DFT results

| formula | symmetry | case | functional | remark | result |
|---|---|---|---|---|---|
| orthorhombic Nb-V-Au compound Nb₂VAu | Ama2, #40 | same cell size and shape as Nb₂VRh | PBEsol+DMFT | - | largest paramagnetic-state d-shell local moment at long times 0.762 Bohr magnetons; largest instantaneous d-shell moment m_inst 2.022 Bohr magnetons; effective mass enhancement 1.436 |
| Al3NO3 | R-3m | - | HSE06 | - | theoretical electronic band gap 5.9 eV |
| trigonal MoW₃S₂Se₆ | P3m1, #156 | +1.5% (0001) biaxial strain, out-of-plane dimension fixed | GFN1-xTB (tight binding) | doubtful: it relaxed to a cell whose proportions differ from the given one's by over 8% | lowest ω_opt(Γ) (< 0 if imaginary) 13.88 cm^-1 |
| Ag8Al | I4/mmm | +1.5% biaxial strain in the (110) plane | EAM (force field) | - | E_strain 1.673 meV per atom; mean in-plane normal stress in the tension-positive convention 0.986 GPa |